HfTa3C4 (Pm-3m) by r²SCAN -> mass density 14.02 g/cm^3, ΔE vs. competing phases 10 meV/atom, cohesive energy (E_coh) 8.39 eV atom⁻¹, electronic DOS g(E_F) 0.27 per eV per atom
Cs3Bi2Cl9 (P-3m1) by r2SCAN+rVV10 -> mass density 4.08 g/cm^3, ΔE vs. competing phases -10 meV/atom, cohesive energy (E_coh) 3.17 eV atom⁻¹ [experiment: Cs3Bi2Cl9 (Pnma): density 3.848 g/cm³ (298 K)]
As2 Cu1 Ho1 (P4/nmm, #129) by r²SCAN -> mass density 8.54 g/cm^3, ΔE vs. competing phases -23 meV/atom, electronic DOS g(E_F) 0.19 per eV per atom
HfMo2B3 (Cmcm) by r²SCAN -> mass density 10.13 g/cm^3, ΔE vs. competing phases 47 meV/atom, cohesive energy (E_coh) 6.70 eV atom⁻¹, electronic DOS g(E_F) 0.27 per eV per atom